Simulation summary

monoclinic hafnium oxide [P21/c, monoclinic], pair made of a substitutional Sr impurity at the Hf site and a substitutional S impurity at the O site (Sr(Hf)–S(O)), lowest-energy structure taken separately for each charge by HSE06 (remark: not checked against measurements) => algebraically smallest eigenvalue of P_ij, the elastic dipole tensor, in the 0 charge state (positive if the crystal expands) 10.8 eV, second-largest principal component of the elastic dipole tensor for charge state 0 (positive if the defect expands the lattice) 23.9 eV, largest principal value of the elastic dipole tensor in charge state 0 (positive for lattice expansion) 31.1 eV
Ta adatom on bare NiAl(110) by transition-state theory on r²SCAN+rVV10 (remark: this method missed its lab check on barriers) => surface-diffusion hop rate per path, lowest-barrier direction, 25 °C 0.0013 s⁻¹, surface-diffusion hop rate per path, lowest-barrier direction, 100 °C 1.9 s⁻¹, surface-diffusion hop rate per path, lowest-barrier direction, 250 °C 8000 s⁻¹, surface-diffusion hop rate per path, lowest-barrier direction, 400 °C 810000 s⁻¹